compound; space group; system; functional; remark; result; experiment
SnSiAs₂; P2/m, no. 10; -; r2SCAN, of the electrons alone, at long wavelengths; -; "birefringence magnitude 0.314; refraction index 2.627"; -
BeGeN₂; I-42d, no. 122; -; r2SCAN+rVV10; -; "mass per unit volume 4.98 g/cm³; decomposition energy (negative if stable) -169 meV/atom; crystal binding energy relative to isolated atoms 5.21 eV per atom"; -
Bi₂O₃; Fd-3m, no. 227; -; r2SCAN+rVV10, quasi-harmonic to first order; -; "mean linear thermal expansion coefficient at 300 K from r2SCAN 13.5 10⁻⁶/K; average linear thermal expansion coefficient from 300 to 1000 K calculated with r2SCAN 14.0 10⁻⁶/K; thermodynamic Gruneisen parameter γth at T = 300 K from the r2SCAN meta-GGA 0.81; thermal pressure coefficient αK_T at 300 K calculated with r²SCAN 1.61 MPa/K"; Bi2O3 (α, P21/c): linear thermal expansion coefficient 14 10⁻⁶/K (298 to 1003 K, mean)
Fe₃GePo₂; P6₃/mmc, no. 194; -; r2SCAN; -; bulk modulus 42 GPa; -
γ-InSe; R3m, no. 160; bands: hse06, direction: fastest, kelvin: 300, field: 20, length: 50; ensemble Monte Carlo (on r2SCAN's valleys corrected by HSE06); -; "electron v_avg from x = 0 to 50 nm under an applied field of 20 kV/cm 1.46 10⁷ cm/s; electron mobility parallel to the electric field (Monte Carlo) 1400 cm² V⁻¹ s⁻¹"; -
LiCaO; P4/nmm, no. 129; -; r2SCAN; -; volume per atom 15 Å³ per atom; -
Rb₂HfO₃; Cmcm, no. 63; -; r2SCAN0; without LO-TO splitting; highest optical phonon frequency at Γ 746 cm-1; -
TiMnCo4Zn2; P4/mmm; (100) surface; PBEsol; -; surface energy σ 2.5 J/m²; -
LaCo₄Sn₃Sb₉; R3, no. 146; -; r2SCAN+rVV10; -; formation energy -0.3 eV per atom; -
ZnMn₂WN₄; P-42m, no. 111; temperature: 300; Boltzmann equation in the hybrid HSE06; -; "phonon ⟨Γ/ω⟩ at 300 K (HSE06, BTE) 0.65 %; HSE06 BTE fraction of phonon thermal conductivity arising from intermode tunneling at 300 K 0.31 %"; -
HgZnSe₂; Pna2₁, no. 33; temperature: 600, bands: hse06, carriers: electrons, doping: 19; r2SCAN's bands fitted to HSE06's (with spin-orbit coupling); -; HSE06 band gap of the underlying bands, including spin–orbit coupling 0.93 eV; -
Zn₂GaPS₂; Cmc2₁, no. 36; -; r2SCAN; -; formation energy -0.8 eV per atom; -
HgS₂; Pa-3, no. 205; -; r2SCAN; -; volume per atom 22 Å³ per atom; -
wolframite-type InVO₄; -; -; r2SCAN with independent particles and G0W0's gap; -; "νd 12.9; polarization-dependent absorption edge shift 0.29 eV; electronic contribution to the relative permittivity at the independent-particle level 5.74; photovoltaic efficiency limit for an absorber thickness of 500 nm 3.1 %; absorption coefficient at 589 nm 0.00 per μm"; -
Sc2TaB6; P6/mmm; (10-10) surface; r2SCAN; -; surface energy σ 3.2 J/m²; -
ScTi₄ZnB₄N; Pmmm, no. 47; -; r2SCAN; -; "logarithmic average phonon frequency ω_log 39.9 meV; r2SCAN product λ⟨ω²⟩ of EPC constant and mean square phonon frequency 558 meV²"; -
spinel Co3Se4; Fd-3m; -; r2SCAN; -; bulk modulus 89 GPa; -
HfZrRuTe; P4/nmm, no. 129; -; r2SCAN; -; formation energy -0.4 eV per atom; -
chalcopyrite CuAlSe₂; -; -; HSE06; -; "calculated Eg^dir 2.33 eV; calculated energy gap including spin-orbit interaction 2.29 eV"; band gap 2.67 eV (direct), band gap 2.65 eV (chalcopyrite, 110 K, direct)
BaTa₄O₆; P4/mmm, no. 123; -; Eliashberg theory (on r2SCAN's linear response, with PBEsol's spin-orbit correction); -; "Sommerfeld constant from r2SCAN with any spin-orbit coupling correction included 5.28 mJ/(mol K²); superconducting transition temperature from anisotropic Eliashberg theory in r2SCAN, including any correction for spin-orbit coupling 0.0 K; EPC constant λ 0.23; superconducting transition temperature from isotropic Eliashberg theory 0.0 K; r2SCAN λ⟨ω²⟩ with spin-orbit correction where applied 306 meV²; Allen-Dynes logarithmic average frequency ωln (r2SCAN, any SOC correction included) 27.0 meV"; -
(211)-oriented TbPoF surface; P2₁3, no. 198; -; r2SCAN; may be polar; surface energy σ 0.6 J/m²; -
Rb₂K₃TlCd₂Ga₂Se₈; P2₁, no. 4; -; r2SCAN; -; "shear modulus 9 GPa; Young's modulus E 24 GPa"; -
Y2Cu9Zn8; R-3m; -; r2SCAN; -; calculated band gap 0.0 eV; -
(110)-oriented Na₂Li₂Ca₈BiSb₃O₄ surface; Pmmm, no. 47; -; r2SCAN+rVV10; -; surface energy σ 1.0 J/m²; -